Q: What does r2SCAN+rVV10 give for a (100)-oriented MgZn2S3 surface [#36]?
A: The electron affinity at the semilocal level is 3.34 eV and the VBM depth below vacuum (semi-local functional) is 6.66 eV.

Task: estimate the DFT-r2SCAN result for ZrRh2Cd [#225].
Answer: volume 16.6 A^3/atom